First-principles data

In8P3As5 in R3m, neutral P vacancy (site 2 of 3), 48-atom cell, from the pure elements by r²SCAN -> formation energy 2.83 eV
KLa2MnO5 in Immm by r2SCAN+rVV10 -> formation energy -2.94 eV per atom
MgSeTe7Zn7 in Pmm2 by r2SCAN+D3(BJ)-ATM -> formation energy -0.64 eV per atom
O3Sr in Aea2, (010) facet, slab thickness = 12.9 Å by sX-LDA -> ionization energy 5.85 eV
CaGaSiZn2, thin film exposing the (100) face, ~8 Å thick, indexed on the ordered crystal's axes by HSE (remark: doubtful) -> density of states within about 0.2 eV of the Fermi level 0.244 states/eV per atom
NbRu6Ta2Ti3 in P4mm, W_Ta defect (site 2 of 2), substitution level 1/4 by optB88-vdW -> density of states within about 0.4 eV of the Fermi level 0.868 states/eV per atom
As6Ga8PSb in Cm by r²SCAN -> lattice constant a 26.41 Å, lattice constant b 4.033 Å, lattice constant c 6.978 Å, β of the conventional cell 95.01 °
Al2IrLa in Cmcm, (110) facet, slab thickness = 7.8 Å by EV93 -> density of states within about 0.2 eV of the Fermi level 0.728 states/eV per atom